Calculated properties

optPBE-vdW run on orthorhombic BaO3Sn2 (001) surface (space group #74), t_film = 15.4 Å finished: conduction band minimum below the vacuum level = 3.2 eV
GGA-PBEsol run on Bi2Se3 (space group P21/m), (100) surface, 14.4 Å film finished: conduction band minimum below the vacuum level = 4.6 eV
GGA-PBEsol run on monoclinic ordered Cd0.2Zn0.8Te (010) surface (space group #8), t_film = 4.3 Å finished: conduction band minimum below the vacuum level = 3.1 eV
HSE run on orthorhombic GaInNSb (100) surface (space group #31), t_film = 11.5 Å finished: conduction band minimum below the vacuum level = 4.2 eV